First-principles data

With r²SCAN, we obtain for ZrTi2Cu in P4/mmm a 4d orbital population per Zr atom (occupied states) of 3.3, a mean energy of the filled zirconium 4d states measured from the Fermi level of -1.50 eV, a 3d orbital population per Ti atom (occupied states) of 2.9, a mean energy of the filled titanium 3d states measured from the Fermi level of -1.40 eV, a 3d orbital population per Cu atom (occupied states) of 9.6 and a mean energy of the filled copper 3d states measured from the Fermi level of -3.58 eV.

Calculations on PaOBr₂ in R3m with r²SCAN+rVV10 yield an electronic density of states at the Fermi level N(EF) of 0.046 per eV per atom.

With r²SCAN, we obtain for Ba₂RuOsO₆ in R3̄m an average volume per atom of 13.7 A^3/atom.

Calculations on SrAg₂V₄O₁₂ in P4/nbm with r²SCAN yield an electron effective mass m* of 11.00 mₑ.